DFT results

Calculations on an In$_{3}$Ga$_{2}$PSb$_{4}$(11-20) slab (R3m) (8.8 Å slab) with DFT-PBEsol yield an electron affinity χ of 4.0 eV.
Calculations on a KCl$_{2}$(010) slab (C2/m) (6.5 Å slab) with TPSS yield an electron affinity χ of 3.0 eV.
Calculations on the (11-20) surface of In4NP3 (P3m1) (10.0 Å film) with DFT-PBEsol yield an electron affinity χ of 4.6 eV.
Calculations on a 2D slab of mercuric iodide (HgI$_{2}$) (I4$_{1}$/amd) (2L) with HSE06+D3 yield an electron affinity χ of 4.3 eV.
With PBEsol+D3, we obtain for a 2D slab of InSbO$_{3}$ (R-3) (2L) an electron affinity χ of 2.3 eV.
With TASK, we obtain for a 2D slab of TaO$_{2}$I (Cmcm) (2L) an electron affinity χ of 4.5 eV.
With LAK, we obtain for an Ag$_{2}$SiS$_{3}$(100) slab (Cmc2$_{1}$) (17.1 Å slab) an electron affinity χ of 3.6 eV.
With hybrid DFT (HSE06), we obtain for the (001) surface of Ba2VO4 (I4/mmm) (13.3 Å film) (remark: doubtful: this k-mesh is coarse for a metal) an electron affinity χ of 0.6 eV.